Simulation summary

Crystal; Symmetry; Case; Theory; Remark; Result
strontium gallium bismuth oxide Sr2GaBiO6; C2/m; -; hybrid DFT (HSE06); -; computed band gap 1.81 eV
manganese silver sulfide MnAg3S4; I-42m; -; TM; -; E_f -0.11 eV per atom
ordered W0.4Mo0.6N; P-6m2; -; DFT (PBEsol); -; atomic volume 10.0 Å3/atom
CsGeSbI6; P312; on the lattice of TlGeSbI6; DFT (r2SCAN); without LO-TO splitting; maximum zone-center phonon frequency (no LO-TO splitting) 168 1/cm